Computed values

formula & space group & case & method & work function φ [eV] \\
\hline
Rh4Al & I4/m & (110) surface, 4.2 Å film & HSE06 & 4.5 \\
Pu (110) surface & #70 & t_film = 10.3 Å & PBEsol+SOC & 3.6 \\
Ag6Ba2La & - & slab model of the (10-10) surface, film thickness ca. 7 Å, Miller–Bravais indices {11-20} in the underlying hexagonal lattice & LDA & 3.2 \\
GeRh2 & - & slab model of the (100) surface, with a thickness of about 11 Å & optB86b-vdW & 4.7 \\
ScZn2Zr & - & slab model of the (010) surface, approx. thickness: 14 Å, orientation: {110} (parent cubic basis) & optB88-vdW & 3.5 \\
NbNi3 & - & slab model of the (0001) surface, approx. thickness 13 Å, Ti instead of the outermost Nb & PBEsol & 4.9 \\
BiYZr (100) surface & #129 & t_film = 4.3 Å & r2SCAN & 3.4 \\
La5FeAg2 & Pbam & (010) surface, 6.1 Å film & HSE06 & 3.1 \\
Ti3RuPd4 & P4/mmm & (110) surface, 11.2 Å film & r2SCAN+D3(BJ) & 4.4 \\
PdTa (110) surface & #123 & t_film = 9.8 Å & LDA & 4.6 \\
Al3CuRu2 (100) surface & #129 & t_film = 4.2 Å & HSE06 & 4.5 \\
CuO4Sr (001) surface & #2 & t_film = 6.1 Å & r2SCAN+D3(BJ) & 5.1 \\